Simulation summary

compound	case	functional	remark	result
C on O's site with added H near the interface of amorphous HfO2 on amorphous In3GaZn2O8	2.5 Å into the amorphous In3GaZn2O8 from interface 1	TASK	one site in one model; a metastable level in HSE06; the glass itself may hold the carrier; the passivant doesn't stay bonded at the defect; includes a wider rearrangement of the stack; its depth differs with its charge; the same calculation in HSE06 missed its lab check	ε(+4/+3) − E_VBM, a-In₃GaZn₂O₈ 1.20 eV
O vacancy near the amorphous Al₂O₃/amorphous In₃GaZn₂O₈ interface	distance from interface 1 into the amorphous Al₂O₃: 5.2 Å	DFT-r2SCAN	one site in one model; one charge is only metastable; the defect moves or rebonds away from this site; a lower state of another sort isn't counted; a lower structure may be missing; the same calculation in HSE06 missed its lab check	ε(+2/+1) − E_VBM, a-In₃GaZn₂O₈ 3.36 eV; ε(+2/0) − E_VBM, a-In₃GaZn₂O₈ 2.85 eV